A (0001)-oriented film of CrCo3 (about 8 Å thick, with Ir for the outermost Co) was studied in HSE06 (remark: doubtful: the run may have ended in a false, metastable or unconverged electronic or spin state), where its magnetic moment equals 1.41 Bohr magnetons per atom.
CoPtNi3 [R3m] was studied in HSE06, where its magnetic moment equals 0.95 Bohr magnetons per atom.
CoCu2Al3 (11-20) [P3m1] (5.4 Å film) was studied in r2SCAN+rVV10, where its magnetic moment equals 0.24 Bohr magnetons per atom.
Co3Cu [P4/mmm] was studied in MS-B86bl, where its magnetic moment equals 1.29 Bohr magnetons per atom.
Within r2SCAN, V3InO6 [R3] is found to have a magnetic moment of 0.60 Bohr magnetons per atom.
The (10-10) surface of MoCo5 [P-62m] (7.5 Å film) was studied in r2SCAN+rVV10, where its magnetic moment equals 1.30 Bohr magnetons per atom.
Within HSEsol, FePdNi4 [C2/m] is found to have a magnetic moment of 1.15 Bohr magnetons per atom.
Within r2SCAN, a (111)-oriented film of La6In2N (about 12 Å thick (on the ordered crystal's own axes), with Fe for the outermost In) is found to have a magnetic moment of 0.17 Bohr magnetons per atom.
CoNi4Cu3 (11-20) [P3m1] (3.7 Å film) was studied in SOGGA, where its magnetic moment equals 0.59 Bohr magnetons per atom.
Ba2IrBiO6 [P-1] was studied in r2SCAN (remark: doubtful), where its magnetic moment equals 0.20 Bohr magnetons per atom.
FeBi2F8 [C2/m] was studied in r2SCAN, where its magnetic moment equals 0.36 Bohr magnetons per atom.
Within HSE06, a (001)-oriented film of FeAs (about 9 Å thick, with P for the outermost As) is found to have a magnetic moment of 1.10 Bohr magnetons per atom.
Within HSE06+D3(BJ), a 2D form of Mg2VI6 [C2/m] (1 layer) is found to have a magnetic moment of 0.33 Bohr magnetons per atom.
L21 Mn2VAl was studied in r2SCAN (remark: doubtful), where its magnetic moment equals 1.08 Bohr magnetons per atom. As measured, it has a saturation moment per atom of 0.485 μB (L21, 5 K).
TiAu3Zn2 [P4/mmm] was studied in PBEsol+SOC, where its magnetic moment equals 0.13 Bohr magnetons per atom.
LiFeO3 [Pnna] was studied in r2SCAN (remark: not the ground state), where its magnetic moment equals 0.60 Bohr magnetons per atom.
Within r2SCAN, Np2Pt2In [P4/mbm] is found to have a magnetic moment of 1.49 Bohr magnetons per atom.
Within HISS, Ba2Fe2OSe2F2 (100) [I4/mmm] (4.1 Å film) is found to have a magnetic moment of 0.89 Bohr magnetons per atom.
WCr3Al2C2 (11-20) [P3m1] (7.2 Å film) was studied in r2SCAN (remark: doubtful), where its magnetic moment equals 0.69 Bohr magnetons per atom.
Within HSE12, a (110)-oriented film of Cs2CrF6 (about 13 Å thick, with Br for the outermost F) is found to have a magnetic moment of 0.26 Bohr magnetons per atom.
Within PBEsol, Sc2TiZn6 [P6/mmm] is found to have a magnetic moment of 0.04 Bohr magnetons per atom.
A (001)-oriented film of Ni4ZnO5 (about 7 Å thick ({110} on the underlying cubic axes), with Mn for the outermost Ni) was studied in r2SCAN, where its magnetic moment equals 1.40 Bohr magnetons per atom.
Within PBEsol, the (110) surface of Ir3CoSi2 [Pmc21] (6.9 Å film) is found to have a magnetic moment of 0.22 Bohr magnetons per atom.
Fe6GaGe [Amm2] was studied in MS-B86bl, where its magnetic moment equals 1.66 Bohr magnetons per atom.
The (110) surface of VCrIrSi [F-43m] (8.2 Å film) was studied in r2SCAN (remark: doubtful), where its magnetic moment equals 0.28 Bohr magnetons per atom.
CaVAs2O8 [C2/m] was studied in EV93, where its magnetic moment equals 0.08 Bohr magnetons per atom.
Within PBEsol, the (101) surface of Pt2Ni3 [I4/mmm] (5.3 Å film) is found to have a magnetic moment of 0.56 Bohr magnetons per atom.
Within r2SCAN, the (10-10) surface of Fe2Si [P-62m] (16.7 Å film) is found to have a magnetic moment of 1.48 Bohr magnetons per atom.
Within PBEsol, the (100) surface of TbOCl [P4/nmm] (5.8 Å film) is found to have a magnetic moment of 2.00 Bohr magnetons per atom.
Within HSE06, Fe3B [Pnma] is found to have a magnetic moment of 1.90 Bohr magnetons per atom.
La2CrFeB8 [Amm2] was studied in TPSS, where its magnetic moment equals 0.16 Bohr magnetons per atom.
Within LDA, RuIrCo4 (010) [Amm2] (6.5 Å film) is found to have a magnetic moment of 1.17 Bohr magnetons per atom.